{"formula": "In7 Sc5 Sn8", "sg": "P4/m", "xc": "r2SCAN", "magnetic moment [μB/atom]": 0.0}